DFT (PBEsol) gives CuAu-type copper indium sulfide a lowest optical phonon at the zone centre (negative if imaginary) of 61.90 cm⁻¹.
DFT (PBEsol) gives Ga₂AlP₃ [Imm2, no. 44] a bulk modulus of 86 GPa.